Computed values

Compound & Space group & Case & Functional & Result \\
\hline
In$_{2}$Al$_{2}$BAs$_{5}$ & Cm & - & HSE06 & theoretical band gap 1.14 eV \\
W$_{2}$VMoS$_{2}$Te$_{5}$Se & P1 & - & rev-vdW-DF2 & density of states within about 0.4 eV of the Fermi level 0.467 states/eV per atom; energy of mixing from W2Mo2S2Te5Se and W2V2S2Te5Se in the Cm structure 4.366 meV/atom \\
Ag$_{2}$Sn & I4/mmm & (100) slab, t$_{film}$ = 9.1 Å & r2SCAN & theoretical band gap 0.00 eV \\
InAl$_{3}$As$_{2}$Sb$_{2}$ & R3m & (11-20) slab, t$_{film}$ = 10.6 Å & PBEsol & theoretical smallest direct gap 0.995 eV \\
Co$_{3}$Ni & Pmmn & (100) slab, t$_{film}$ = 6.0 Å & mBEEF & net magnetic moment 1.55 μB/atom \\
Nb2CP & P63/mmc & neutral Nb vacancy, 32-atom cell & rSCAN & density of states within about 0.4 eV of the Fermi level 0.274 states/eV per atom \\
CuGaSiSe$_{4}$ & I-4 & Zn$_{Ga}$ center, 1/5 substitution & r²SCAN+SOC & substitution energy 0.57 eV \\
LaY5As6 & C2/m & (010) surface, 18.5 Å film & SevenNet-0 (machine-learned potential) & surface energy 1.24 J/m2 \\